trigonal AlO6RuSr (space group P312) / MACE-MPA-0 (machine-learned potential) / energy of formation -2.0 eV per atom
AlGa3In4S6Se2, sheet / PBEsol+D3 (remark: doubtful: it includes the strain energy of another functional's geometry) / energy of formation -0.6 eV per atom
monoclinic La4N2O3 (space group C2/m) / r2SCAN meta-GGA / energy of formation -2.6 eV per atom
trigonal Ag2BaCaZn2 (space group P-3m1) / r²SCAN+SOC / energy of formation -0.3 eV per atom
monoclinic Ba4Bi2S (space group C2/m) / WC / energy of formation -1.2 eV per atom
orthorhombic Sb3Sc3TeY (space group Amm2) / PET-OMat-S (machine-learned potential) / energy of formation -1.1 eV per atom
trigonal AgAl3Ni2 (space group P3m1) / DFT (PBEsol) / energy of formation -0.2 eV per atom
hexagonal BaBiCu (space group P-6m2) / r²SCAN+SOC / energy of formation -0.6 eV per atom
trigonal CuGaTe2 (space group P3m1) / PET-OMat-S (machine-learned potential) / energy of formation -0.2 eV per atom [expt.: CuGaTe2 (I-42d): formation enthalpy = -168.2 kJ/mol]
monoclinic K4O4Th (space group C2/m) / r2SCAN meta-GGA / energy of formation -2.2 eV per atom
GaAl4N5 (space group I-4) / r2SCAN meta-GGA / energy of formation -1.4 eV per atom
triclinic PdPt3SeTe7 (space group P1) / r2SCAN meta-GGA / energy of formation -0.3 eV per atom
trigonal Co7Ru5 (space group P3m1) / BEEF-vdW (remark: doubtful: it includes the strain energy of another functional's geometry) / energy of formation 0.1 eV per atom
orthorhombic FeIn12Os3 (space group Amm2) / DFT (PBEsol) / energy of formation 0.0 eV per atom
Pt2SSe2Te (space group P21) / r2SCAN meta-GGA (remark: doubtful: it includes the strain energy of another functional's geometry) / energy of formation -0.3 eV per atom
Sr2Ag2In (space group C2/c) / TM (remark: doubtful: it includes the strain energy of another functional's geometry) / energy of formation -0.3 eV per atom
monoclinic ordered In0.6Al0.4P (space group C2/m) / HSE06 hybrid DFT (remark: doubtful: it includes the strain energy of another functional's geometry) / energy of formation -0.1 eV per atom
tetragonal Cu4PdY5 (space group P4/mmm) / HSE06 hybrid DFT (remark: doubtful: it includes the strain energy of another functional's geometry) / energy of formation -0.4 eV per atom
KLiTlSb (space group R3m) / DFT (PBEsol) / energy of formation -0.4 eV per atom
orthorhombic MgS4ScTi (space group Imma) / SevenNet-0 (machine-learned potential) / energy of formation -1.6 eV per atom
TiVO4 (space group Pmma) / r²SCAN+D3(BJ)-ATM / energy of formation -3.0 eV per atom
orthorhombic AsO2 (space group Pnma), sheet, layer count 1 / PBEsol+D3(BJ) (remark: doubtful: it includes the strain energy of another functional's geometry) / energy of formation -0.9 eV per atom
NiPt3S4 (space group Fmmm) / PET-OMat-S (machine-learned potential) / energy of formation -0.4 eV per atom
monoclinic Cd3S3TeZn (space group Cm) / r²SCAN+SOC (remark: doubtful: it includes the strain energy of another functional's geometry) / energy of formation -0.7 eV per atom